First-principles data

r2SCAN+rVV10 predicts that MoF₆ on the TiN(111) surface with a full monolayer of O substituting for the next N layer (molecularly adsorbed at 1.08 per nm²) (remark: an idealized termination; a bond of the surface opens) has a shortest bond from adsorbate Mo to surface Ti of 2.52 Å, a shortest bond from adsorbate F to surface Ti of 2.03 Å and a largest change in Mo-F bond length on adsorption of 0.197 Å.